First-principles data

We ran LDA on tantalum on the zirconium site (site 2 of 3) in trigonal S3 Zr2 (space group #163) (1-in-16 replacement) and found that its average DOS within approximately ±0.4 eV of the Fermi level is 0.474 states/eV per atom.
We ran HSE06 on manganese on the platinum site (5-fold site) in orthorhombic Mo1 Pt2 Si3 (space group #26) (dopant: Mn, 25%) and found that its average DOS within approximately ±0.4 eV of the Fermi level is 0.192 states/eV per atom, its DOS spin polarization near E_F is -25.16 %, its net spin magnetization integrated over the cell is 3.195 μB and its largest local magnetic moment (spin contribution) is 3.644 μB.
When neutral interstitial carbon in trigonal C1 N3 Nb4 Ta4 (space group #156) (48-atom supercell) is calculated with HSE12s, the average DOS within approximately ±0.4 eV of the Fermi level is 0.366 states/eV per atom.
We ran r2SCAN+SOC on trigonal C3 N3 Si2 Ti8 (space group #164) and found that its average DOS within approximately ±0.4 eV of the Fermi level is 0.309 states/eV per atom.
We ran PBEsol on zirconium on the hafnium site in tetragonal ordered Hf0.5Ti0.5Al (space group #123) (1-in-8 replacement) and found that its average DOS within approximately ±0.4 eV of the Fermi level is 0.803 states/eV per atom.
When Hf2ZrTi5N8 (space group R3m) is calculated with HISS, the average DOS within approximately ±0.4 eV of the Fermi level is 0.300 states/eV per atom.
We ran r2SCAN+SOC on a neutral missing palladium atom in tetragonal Ag3 Pd1 Sb4 Sr2 (space group #115) (40-atom supercell) and found that its average DOS within approximately ±0.4 eV of the Fermi level is 0.379 states/eV per atom.
When a neutral missing tellurium atom (site 2 of 2) in monoclinic P1 Si2 Te3 Y6 (space group #12) (36-atom supercell) is calculated with HSE06, the average DOS within approximately ±0.4 eV of the Fermi level is 0.252 states/eV per atom.